Computed values

formula; system; theory; remark; QCC C_Q for In-115 [MHz]; quadrupole asymmetry parameter η
amorphous In-Ga oxide (In:Ga = 2:1); In atom (bonded to 6 O at 2.12 to 2.36 Å) (the higher in coupling of 2 such), defect-free, quenched sample 3; r2SCAN; "such values missed their lab check, which had only other elements; a learned potential made the glass"; 181; 0.24
a-InZnO (In:Zn = 1:3); "In atom (bonded to 6 O; 4.00 Å from the defect) at an O vacancy holding two H (charge 0; as two H on metals; the missing O was bonded to 3 In and 1 Zn; nearest metals In at 1.7 Å, Zn at 2.3 Å, In at 2.4 Å, In at 2.7 Å and In at 3.6 Å)"; r2SCAN; "such values missed their lab check, which had only other elements; a learned potential made the glass"; 93; 0.36